Simulation summary

We ran transition-state theory on rev-vdW-DF2//r2SCAN+rVV10 on the etch step (*Si)2(*SiH)SiH + H2O(g) → (*Si)2(*SiH)Si(OH) + H2(g) (H2O replacing H) on (2×1)-reconstructed Si(100) carrying one H on every dimer atom (1.18 nm^2 surface supercell) (remark: r2SCAN+rVV10 missed its lab check on barriers) and found that its common logarithm of the reaction frequency per free site in s⁻¹ at 25 °C, gas supplied at 1 Torr is -18.6, its common logarithm of the reaction frequency per free site in s⁻¹ at 250 °C, gas supplied at 1 Torr is -9.4, its common logarithm of the reaction frequency per free site in s⁻¹ at 600 °C, gas supplied at 1 Torr is -4.4, its log10 of the surface reaction rate constant in s⁻¹ at 25 °C, from the adsorbed state is -12.3 and its log10 of the surface reaction rate constant in s⁻¹ at 250 °C, from the adsorbed state is -2.1.

We ran transition-state theory on rev-vdW-DF2//r2SCAN+rVV10 on the etch step (*O)3SiH + HF(g) → (*O)3SiF + H2(g) (HF replacing H) on α-cristobalite SiO2(101) with 4.9 single silanols per nm² (1.63 nm² cell) (remark: r2SCAN+rVV10 missed its lab check on barriers) and found that its decadic logarithm of the barrier-crossing frequency per vacant site in s⁻¹ from the gas at 1 Torr and 250 °C is -7.4, its decadic logarithm of the barrier-crossing frequency per vacant site in s⁻¹ from the gas at 1 Torr and 600 °C is -3.2, its log10 k (k in s⁻¹, reaction from the adsorbed state, 25 °C) is -15.4, its log10 k (k in s⁻¹, reaction from the adsorbed state, 250 °C) is -3.4 and its log10 k (k in s⁻¹, reaction from the adsorbed state, 600 °C) is 3.0.

When the reaction AsH3(g) → AsH2* + H* (dissociative adsorption; AsH2 goes to the Si atom and H to the Ge atom) at the two atoms of one dimer (bare Si and bare Ge) on otherwise H-saturated Si(001)(2×1) (periodic surface cell, 2.36 nm²) is calculated with transition-state theory on HSE06-D3(BJ)//r2SCAN+rVV10 (remark: r2SCAN+rVV10 missed its lab check on barriers), the log10 of the number of barrier crossings per second per free site from the gas at 1 Torr, 600 °C is 4.6, the log10 of the number of barrier crossings per second per free site from the gas at 1 Torr, 800 °C is 4.2, the log10 of the number of barrier crossings per second per free site from the gas at 1 Torr, 1000 °C is 4.1, the log10 of the surface reaction rate constant in s⁻¹, starting from the adsorbed state, at 400 °C is 8.2, the log10 of the surface reaction rate constant in s⁻¹, starting from the adsorbed state, at 600 °C is 9.2 and the log10 of the surface reaction rate constant in s⁻¹, starting from the adsorbed state, at 800 °C is 9.8.

We ran transition-state theory on HSE06-D3(BJ)//r2SCAN+rVV10 on the reaction SiH2Cl2(g) + H* → SiH2Cl* + HCl(g) (exchange with a surface group; the two bonds swap partners) at a surface Ge atom on H-passivated Ge(111) (periodic surface cell, 1.25 nm²) (remark: not checked against measurements) and found that its log10 of the number of barrier crossings per second per free site from the gas at 1 Torr, 300 °C is -11.8, its log10 of the number of barrier crossings per second per free site from the gas at 1 Torr, 400 °C is -9.7, its log10 of the number of barrier crossings per second per free site from the gas at 1 Torr, 500 °C is -8.1, its log10 of the surface reaction rate constant in s⁻¹, starting from the adsorbed state, at 300 °C is -3.7, its log10 of the surface reaction rate constant in s⁻¹, starting from the adsorbed state, at 400 °C is -1.2 and its log10 of the surface reaction rate constant in s⁻¹, starting from the adsorbed state, at 500 °C is 0.5.